| Compound | Space group | Method | Bulk modulus B [GPa] | experimental value |
|---|---|---|---|---|
| rhombohedral chromium sesquioxide (Cr₂O₃) | R3̄c | r²SCAN+U | 233 | bulk modulus 224 GPa (corundum) |
| cubic YEuB₂O₆ | Fm3̄m | r²SCAN | 257 | - |
| orthorhombic InRhCa | Pnma | r²SCAN | 77 | - |
| tetragonal NiCaBN | P4/nmm | GGA-PBE | 127 | - |
| rhombohedral Nb₂CaN₂ | R3̄m | r²SCAN | 200 | - |
| monoclinic HgB₂O₄ | C2/c | r²SCAN | 50 | - |
| hexagonal BeLuSi | P6₃/mmc | r²SCAN | 103 | - |
| tetragonal InPd₂Hf₂ | P4/mbm | GGA-PBE | 134 | - |
| CsLaTe2 | R-3m | r²SCAN+rVV10 | 28 | - |
| tetragonal ThHoAsSe | P4/mmm | r²SCAN | 97 | - |
| monoclinic AgKO₂ | P2₁/c | r²SCAN+rVV10 | 71 | - |
| hexagonal Ni₅Ce | P6/mmm | r²SCAN | 162 | - |